WTi2C2Si in P63/mmc, As substituting for Si, 1 in 8
functional: DFT-r2SCAN
lattice constant a: 3.092 Å
lattice constant c: 17.41 Å
mean distance from the doped site to its 6 nearest neighbours: 2.669 Å
change in volume per atom: 0.228 %